{"formula": "hafnium titanium oxide Hf3TiO8", "sg": "Amm2", "xc": "PBEsol", "remark": "doubtful", "conduction-band effective mass [mₑ]": 1.42}
{"formula": "ZrTe2 (zirconium ditelluride)", "sg": "P-3m1", "case": "(0001) in-plane biaxial strain of +2.25%", "xc": "PBE+D3(BJ)", "mean density of states in a window of roughly ±0.2 eV centred on EF [states/eV per atom]": 0.311, "average electron speed at the Fermi level [10⁵ m/s]": 4.701, "strain energy Es [meV atom⁻¹]": 7.130, "mean in-plane stress (negative in compression) [GPa]": 1.737}
{"formula": "lithium thallium indium fluoride LiTl2InF6", "sg": "Fm-3m", "case": "uniaxially strained by +2% along [001]", "xc": "r²SCAN", "direction-averaged optical dielectric constant": 2.936, "directionally averaged long-wavelength refractive index": 1.713, "birefringence (ne − no)": -0.003}
{"formula": "CuSn4 intermetallic", "sg": "Ccce", "xc": "PBE", "V/N [A^3/atom]": 24.5}
{"formula": "titanium zirconium oxide TiZr2O6", "sg": "Immm", "xc": "PBE", "first-shell Zr bond distance (max.) [Å]": 2.219}
{"formula": "GaTaO4 (gallium tantalate)", "sg": "Pmc21", "xc": "MACE-MPA-0 (machine-learned potential)", "compression modulus [GPa]": 79}
{"formula": "GeSi3", "sg": "Pmn21", "case": "(001) in-plane biaxial strain of +1.5%", "xc": "GFN1-xTB (tight binding)", "remark": "doubtful: the gap is so narrow that the bands may be inverted", "conduction-band effective mass [mₑ]": 0.34}
{"formula": "PbSn", "sg": "F222", "case": "+1% biaxial strain in the (100) plane", "xc": "PBE+D3(BJ)", "mean density of states in a window of roughly ±0.2 eV centred on EF [states/eV per atom]": 0.544}
{"formula": "GeSi4C4Sn", "sg": "P3m1", "case": "ε_biax = +1.6% in the (11-20) plane, all other strains zero", "xc": "LDA", "mean density of states in a window of roughly ±0.2 eV centred on EF [states/eV per atom]": 0.147}
{"formula": "Ga4AsSb3", "sg": "R3m", "case": "(0001) in-plane biaxial strain of +3%", "xc": "PBE+D3(BJ)", "mean in-plane stress (negative in compression) [GPa]": 3.185}
{"formula": "Ti4Si3Ge", "sg": "P2/m", "xc": "PET-MAD-S 1.6 (machine-learned potential)", "E_form [eV per atom]": -0.52}
{"formula": "yttrium thallium bromide YTlBr4", "sg": "Cmmm", "case": "uniaxially strained by +2.25% along [001]", "xc": "WC", "theoretical lowest direct bandgap [eV]": 2.865}